When VMoMn2Si2 (P-62m, No. 189) is calculated with r2SCAN, the mean linear thermal expansion at 300 K in the full quasi-harmonic approximation by r2SCAN is 9.0 10⁻⁶/K and the share of the positive part of the expansion at 300 K that modes with a negative Grüneisen parameter cancel, by r2SCAN is 0.00 %. We ran PBEsol on LiCaMgAlS4(010) (Pc, No. 7) and found that its ionization potential is 5.42 eV. When SnGeS2(001) (Pmn21, No. 31) is calculated with r²SCAN+rVV10, the surface energy is 0.36 J/m². When AlSbTe (Pnma, No. 62) is calculated with rev-vdW-DF2, the energy of formation is -0.26 eV per atom. We ran r2SCAN on Ti5NbC6 (C2/m, No. 12) and found that its width of the hyperbolic range of photon energy is 0.00 eV, its chroma C* is 3, its lightness L* is 73, its redness a* is 2, its yellowness b* is -2 and its least plasma energy over polarisations is 4.57 eV. When Ca3Ni2Ga3 (Cmcm, No. 63) is calculated with r2SCAN, the ratio of the second-greatest to the greatest of the three principal plasma energies is 0.57, the share of sunlight that a flat surface absorbs is 36 %, the transmittance of daylight through a film 10 nm thick is 33 %, the plasmonic quality −ε1/ε2 at 633 nm is 0.37, the reflectance at 633 nm is 59 % and the contrast of the reflectance between polarisations at 633 nm is 18 points. We ran rev-vdW-DF2 on GeSb4Se4 (P-3m1) and found that its density is 5.95 g/cm³, its energy above competing phases is 9 meV/atom and its states at Fermi level is 0.02 per eV per atom. We ran r2SCAN on Cs2LiBiO3(110) (P213, No. 198) and found that its ionization potential is 3.90 eV. When PaUTi (P-6m2, No. 187) is calculated with PBEsol, the energy of formation is -0.02 eV per atom. When TiNbO4 (I-4m2, No. 119) (double counting: following, bands: r2scan, kelvin: 600, wavelength: 633) is calculated with r²SCAN+DMFT at 600 K with no U on the anions, paramagnetic, the energy of the lowest plasmon by DMFT, for the best-conducting or the mean polarisation is 1.90 eV. We ran HSE06 on BeSiB2S6 (C2, No. 5) and found that its calculated band gap is 3.05 eV. When Sc4AsTe3(010) (Cmmm, No. 65) is calculated with r2SCAN, the surface energy is 0.47 J/m². We ran PBEsol on Hf2NH2 (P-3m1, No. 164) and found that its volume is 9.6 Å³ per atom. When AgNiCoO4 (Pnma, No. 62) is calculated with r2SCAN, the energy of formation is -0.88 eV per atom. We ran r2SCAN on MgHfAgB3 (P-3m1, No. 164) and found that its shear modulus is 97 GPa and its Young's modulus is 236 GPa. When MnPd8 (I4/mmm, No. 139) is calculated with r2SCAN, the energy of formation is -0.18 eV per atom. We ran r²SCAN's bands fitted to HSE06's (with spin-orbit coupling) on ternary skutterudite Ge3Ir2Se3 and found that its band gap of the bands used, in HSE06 with spin-orbit coupling is 1.42 eV. When RbBa3O2(001) (P21/m, No. 11) is calculated with r2SCAN, the work function is 2.09 eV. We ran HSE06 on SrGa2Ge2As2 (R-3m) and found that its calculated least direct gap is 0.35 eV. We ran r2SCAN on Zn2CoMn9N12 (P3m1) and found that its volume is 10.9 Å³ per atom. When HgGa2SiAs4 (I-4, No. 82) (temperature: 300, grain: 50) is calculated with Boltzmann equation in PET-MAD, on a structure that the potential relaxed and DFT didn't, the share of the lattice thermal conductivity that is tunnelling between modes at 300 K by the Boltzmann equation in a learned potential is 0.90 %, the share of the heat-carrying phonons' scattering that is by four-phonon collisions at 300 K by the Boltzmann equation in a learned potential is 13.7 %, the free path beyond which half of the heat is carried at 300 K by the Boltzmann equation in a learned potential is 165.2 nm, the lattice thermal conductivity along a at 300 K by the Boltzmann equation in a learned potential is 7.68 W/(m K), the lattice thermal conductivity along b at 300 K by the Boltzmann equation in a learned potential is 7.68 W/(m K) and the lattice thermal conductivity along c at 300 K by the Boltzmann equation in a learned potential is 5.75 W/(m K). When Na2TaWO6 (R32, No. 155) is calculated with r2SCAN, the volume is 11.7 Å³ per atom. When LiIn4AlSe3S5 (R3m, No. 160) is calculated with r²SCAN+rVV10, the volume is 22.3 Å³ per atom. We ran r2SCAN on ZnGaGeN3(100) (P21, No. 4) and found that its surface energy is 1.83 J/m². When La6MgCo2 (Immm, No. 71) is calculated with Meep, on r²SCAN, the wire-grid extinction ratio at 193 nm is 6.6 dB and the wire-grid transmittance at 193 nm is 23 %. When Y2NBrF (P-3m1, No. 164) is calculated with r²SCAN+D4, the shear modulus is 32 GPa and the Young's modulus is 80 GPa. We ran the Boltzmann equation for a metal (on r²SCAN's electron-phonon coupling, with PBEsol's spin-orbit correction) on Y4Te2Se3 (P-3m1) (spin-orbit: if heavy) and found that its phonon-limited resistivity at 300 K in r2SCAN, with any correction for spin-orbit coupling is 181.57 μΩ cm, its phonon-limited resistivity at 300 K along the best direction is 122.70 μΩ cm, its ratio of the highest to the lowest resistivity by direction is 36.50, its mean free path of electrons at 300 K in r2SCAN, with any correction for spin-orbit coupling is 3.3 nm, its Drude lifetime of the electrons at 300 K in r2SCAN, with any correction for spin-orbit coupling is 5.7 fs and its resistivity at 300 K of a square wire 8 nm wide in r2SCAN, with any correction for spin-orbit coupling is 151.8 μΩ cm. When Cu37Ga9Si6 (R3m) is calculated with r2SCAN, the density is 8.26 g/cm³, the energy above competing phases is 28 meV/atom, the cohesive energy is 3.87 eV/atom and the states at Fermi level is 0.16 per eV per atom. Experiment gives V2O5 (Pmmn) a thermal conductivity of 4.4 W/(m K) (298 K). When vanadium pentoxide (Pnma, No. 62) is calculated with r²SCAN+rVV10, the lattice thermal conductivity along a at 300 K by the Boltzmann equation in r2SCAN is 2.71 W/(m K), the lattice thermal conductivity along b at 300 K by the Boltzmann equation in r2SCAN is 7.51 W/(m K), the lattice thermal conductivity along c at 300 K by the Boltzmann equation in r2SCAN is 1.60 W/(m K), the free path beyond which half of the heat is carried at 300 K by the Boltzmann equation in r2SCAN is 8.6 nm, the mean lattice thermal conductivity with one isotope of each element at 300 K by the Boltzmann equation in r2SCAN is 3.95 W/(m K) and the share of the heat-carrying phonons' scattering that is by four-phonon collisions at 300 K by the Boltzmann equation in r2SCAN is 18.9 %. We ran isotropic Eliashberg theory in r²SCAN on W2Tc5Ge2 (I4/mmm) and found that its superconducting temperature by isotropic Eliashberg theory is 7.6 K. We ran r²SCAN0 on Sr2MgF6 (P-3m1) and found that its energy of formation is -4.12 eV per atom. We ran r²SCAN, from the optical spectrum on SrCa2LaIr (P4/mmm) and found that its plasma energy of the free electrons is 3.01 eV.